Simulation summary

| crystal | symmetry | case | functional | result |
|---|---|---|---|---|
| CuPt14W | P4/mmm, no. 123 | - | r2SCAN | unscreened Drude ħω_p 4.58 eV; unscreened plasma energy (minimum over polarisation directions) 3.77 eV; localized surface plasmon resonance quality factor −ε1/ε2 at 633 nm 0.82; solar absorptivity of the opaque material 24 %; T_vis of a 10 nm film 14 %; width of the photon-energy range with hyperbolic dispersion 0.00 eV |
| Fe2ScB2C | I4/mmm, no. 139 | - | r2SCAN | real part of the dielectric constant at a wavelength of 633 nm -1.7; imaginary permittivity ε″ at 633 nm 22 |
| SnIn2Se4 | C2/m, no. 12 | - | r²SCAN+rVV10 | interband contribution to ε2 at 0.5 eV 0.03; interband contribution to ε2 at 0.75 eV 0.67; interband contribution to ε2 at 1 eV 6.4; interband contribution to ε2 at 1.25 eV 8.4; interband contribution to ε2 at 1.5 eV 6.6; interband contribution to ε2 at 2 eV 5.8 |
| Y2ScRhAl3Si2 | Amm2 | - | r2SCAN | cell volume per atom 18.5 Å^3/atom |
| Rh9CoCr2 | P4/mmm, no. 123 | - | r2SCAN | average Bader charge of Cr 1.03 e; average Bader charge of Co 0.49 e; average Bader charge of Rh -0.28 e |
| V2Te3Se | Pm, no. 6 | - | r²SCAN+rVV10 | shear modulus 21.5 GPa; Young modulus 54.2 GPa; Poisson's ratio ν 0.26; volumetric mass density 6.39 g/cm3; hydrostatic bulk modulus 35.1 GPa; universal anisotropy index (5G_V/GR + KV/KR − 6) 1.7 |
| V4SbS8 | F-43m, no. 216 | 121Sb Mössbauer effect | r2SCAN | isomeric shift of Sb referred to InSb -4.51 mm/s; eQV_zz(Sb) 0.00 mm/s |
| Pu3HgK4O12 | Im-3m, no. 229 | - | r2SCAN | cell volume per atom 15.4 Å^3/atom |
| ZnTaZr2 | Pmmm, no. 47 | - | r2SCAN | shortest Zr–Zn distance 2.93 Å; shortest Zr–Ta distance 2.98 Å |
| C8H16CuIN2 | C2221 | - | r²SCAN+rVV10 | average Bader volume of N 10.7 Å3; average Bader volume of H 6.9 Å3; average Bader volume of Cu 17.6 Å3; average Bader volume of C 7.8 Å3; average Bader volume of I 49.7 Å3 |
| Tutton salt Tl2Zn(SO4)2·6H2O | - | - | r2SCAN | average Bader charge of Tl 0.86 e; average Bader charge of Zn 1.45 e; average Bader charge of H 0.64 e; average Bader charge of S 4.06 e; average Bader charge of O -1.36 e |
| C28H34Cl4Cu2N4O2 | P1 | - | r²SCAN+rVV10 | shortest H–O distance 0.97 Å; shortest H–C distance 1.08 Å; shortest N–C distance 1.32 Å; shortest C–C bond length 1.38 Å; shortest N–Cu distance 2.01 Å; shortest H–Cl distance 2.23 Å |
| Sc8As4Se3 | C2/m, no. 12 | - | r2SCAN | cell volume per atom 21.3 Å^3/atom |
| FeYSi3 | I4mm, no. 107 | - | r2SCAN | bare plasma frequency ωpl 3.67 eV; root mean square (RMS) electron velocity on the Fermi surface 4.63 ×10⁵ m/s; electrical resistivity times electron MFP 17.4 ×10⁻¹⁶ Ω m²; minimum plasma frequency 3.32 eV; largest principal value of ωp 4.29 eV; electrical resistivity times electron mean free path (ρ·λ) for transport along the best axis 12.6 ×10⁻¹⁶ Ω m² |
| C10H11N3O2 | P-1, no. 2 | - | r²SCAN+rVV10 | splitting of the top two valence bands 0.05 eV |
| NdLa2Na3Te6 | C2/m, no. 12 | - | r²SCAN+rVV10 | E_f -1.62 eV atom⁻¹ |